First-principles data

FeTaO4 (C2/m)
functional: PBE
lattice parameter along the a axis: 12.72 Å
b: 3.875 Å
length of lattice vector c: 6.727 Å
density: 6.306 g/cm3
⟨dNN⟩: 1.925 Å
cell angle beta (conventional cell): 107.2 degrees

WCSe (Pmn21)
functional: PBE+D3(BJ)
lattice parameter along the a axis: 3.166 Å
length of lattice vector c: 4.530 Å
density: 10.05 g/cm3
⟨dNN⟩: 2.025 Å
avg. interlayer spacing: 6.330 Å

Hg4S2TeSe (#115)
functional: PBEsol
lattice parameter along the a axis: 4.330 Å
length of lattice vector c: 24.35 Å

Ga2AlAs3 (#1), Cd at the Ga position (CdGa) (site 4 of 4), sublattice concentration 1/8
functional: PBE
lattice parameter along the a axis: 4.077 Å
b: 7.081 Å
length of lattice vector c: 10.85 Å
average of the 4 shortest interatomic distances from the doping site: 2.609 Å
relative variation of the volume per atom: 1.486 %

Cd2Hg3Se2Te3 (#8), P at the Se position (PSe) (next to 3 Cd and 1 Hg), sublattice concentration 1/6
functional: r2SCAN
lattice parameter along the a axis: 15.03 Å
b: 4.497 Å
length of lattice vector c: 11.05 Å
average of the 4 shortest interatomic distances from the doping site: 2.497 Å
relative variation of the volume per atom: -1.302 %

MgHgSe2 (P-4m2)
functional: PBE
lattice parameter along the a axis: 4.359 Å
length of lattice vector c: 6.053 Å

Zn, (0001)-oriented film, ≈7-Å-thick layer
functional: PBE
lattice parameter along the a axis: 2.633 Å
⟨dNN⟩: 2.633 Å
vertical distance between the top and bottom atoms: 5.041 Å

Mg3ZnTe4 (#215), Ag at the Mg position (AgMg), sublattice concentration 1/12
functional: PBE
lattice parameter along the a axis: 6.420 Å
average of the 4 shortest interatomic distances from the doping site: 2.796 Å
relative variation of the volume per atom: -0.393 %